- O3-NaScO2: DFT-r2SCAN lattice thermal conductivity in its best direction at 300 K by the Boltzmann equation in r2SCAN 15.41 W/(m K), free path beyond which half of the heat is carried at 300 K by the Boltzmann equation in r2SCAN 15.8 nm, mean lattice thermal conductivity with one isotope of each element at 300 K by the Boltzmann equation in r2SCAN 12.59 W/(m K)
- half-Heusler LiMgBi in F-43m, #216, temperature: 300: DFT-r2SCAN lattice thermal conductivity in its best direction at 300 K by the Boltzmann equation in r2SCAN 7.14 W/(m K), lattice thermal conductivity in its worst direction at 300 K by the Boltzmann equation in r2SCAN 7.14 W/(m K), ratio of the best direction's lattice thermal conductivity to the worst's at 300 K by the Boltzmann equation in r2SCAN 1.00, mean lattice thermal conductivity with one isotope of each element at 300 K by the Boltzmann equation in r2SCAN 7.19 W/(m K), mean width of the phonons, as a share of their frequency, at 300 K by the Boltzmann equation in r2SCAN 2.3 %, free path beyond which half of the heat is carried at 300 K by the Boltzmann equation in r2SCAN 151.0 nm